DFT results

Task: estimate the r²SCAN result for MgAl4As4Se [R3m].
Answer: ΔEf -0.77 eV/atom

Task: estimate the PET-MAD-S 1.6 (machine-learned potential) result for BeZn2Te3 [P3m1].
Answer: ΔEf -0.53 eV/atom

Q: What does r2SCAN+rVV10 give for NiAs-type ScTe (remark: doubtful: it includes the strain energy of another functional's geometry)?
A: The ΔEf is -1.37 eV/atom.

Q: What does RPA@r2SCAN give for Na2AgF3 [Immm]?
A: The ΔEf is -2.29 eV/atom.

Q: What does HSE give for YCuSi [P4/nmm]?
A: The ΔEf is -0.71 eV/atom.

Task: estimate the TPSS result for Mo2Si [I4/mmm].
Answer: ΔEf -0.22 eV/atom

Q: What does r²SCAN give for Ag2InGaSSe3 [P1]?
A: The ΔEf is -0.56 eV/atom.

Q: What does GGA-PBEsol give for TiNiSi2 [P4/nmm]?
A: The ΔEf is -0.68 eV/atom.

Q: What does HSE give for orthorhombic YInO3?
A: The ΔEf is -2.63 eV/atom.

Task: estimate the r2SCAN+D3(BJ) result for ScIn3Se6 [R3m].
Answer: ΔEf -0.97 eV/atom

Q: What does LDA give for B4As3P [Cm]?
A: The ΔEf is -0.12 eV/atom.

Q: What does SCAN give for Ir4SbAs3Se4 [R3] (remark: doubtful: it includes the strain energy of another functional's geometry)?
A: The ΔEf is -0.56 eV/atom.

Task: estimate the HSE result for Ca2Co4B4ON [Cmmm].
Answer: ΔEf -0.57 eV/atom

Task: estimate the r2SCAN+D3(BJ) result for Cs2H4AsP [Imm2].
Answer: ΔEf -0.37 eV/atom

Q: What does r2SCAN+D3(BJ)-ATM+SOC give for BaCaZnBi2 [Cmc21] (remark: doubtful: it includes the strain energy of another functional's geometry)?
A: The ΔEf is -0.87 eV/atom.

Q: What does r2SCAN+rVV10 give for Co4Ti3Al [Im-3m]?
A: The ΔEf is -0.49 eV/atom.

Task: estimate the GGA-PBEsol result for Na2InPb [F-43m].
Answer: ΔEf -0.12 eV/atom

Task: estimate the TM result for Hf2MoN [Immm] (remark: doubtful: it includes the strain energy of another functional's geometry).
Answer: ΔEf -0.68 eV/atom

Task: estimate the r2SCAN+D3(BJ)-ATM result for Zn4SnSiO8 [I-4].
Answer: ΔEf -1.90 eV/atom

Q: What does GGA-PBEsol give for Sn3TeSeI2 [Cm]?
A: The ΔEf is -0.49 eV/atom.

Task: estimate the r²SCAN result for Sc2As2STe5 [R3m] (remark: doubtful: it includes the strain energy of another functional's geometry).
Answer: ΔEf -0.80 eV/atom

Q: What does LDA give for Ag2LiAsSe4 [I-4] (remark: doubtful: it includes the strain energy of another functional's geometry)?
A: The ΔEf is -0.20 eV/atom.

Task: estimate the SOGGA result for Mg3Hf3NiPd5 [Cmm2].
Answer: ΔEf -0.62 eV/atom

Task: estimate the optB86b-vdW result for Zr2Ti3WC6 [P4/mmm] (remark: doubtful: it includes the strain energy of another functional's geometry).
Answer: ΔEf -0.75 eV/atom

Task: estimate the r²SCAN result for InAuAs2 [P2/m].
Answer: ΔEf -0.09 eV/atom

Task: estimate the GGA-PBEsol result for MgScNO [P4/mmm].
Answer: ΔEf -2.38 eV/atom

Task: estimate the LDA result for PdSnIn2 [Cmmm] (remark: doubtful: it relaxed to a cell whose proportions differ from the given one's by over 8%).
Answer: ΔEf -0.11 eV/atom

Task: estimate the r2SCAN+rVV10 result for PbCdSn2Te2Se2 [Pmmm].
Answer: ΔEf -0.41 eV/atom

Q: What does HSE give for Tl2PbI4 [C2/m]?
A: The ΔEf is -0.80 eV/atom.

Q: What does rVV10 give for Ti4Se5Te3 [P3m1]?
A: The ΔEf is -0.79 eV/atom.

Task: estimate the HSE result for In3YSb2Se6 [Cm].
Answer: ΔEf -0.67 eV/atom

Task: estimate the GGA-PBEsol result for KCdClBr2 [P21/m].
Answer: ΔEf -1.39 eV/atom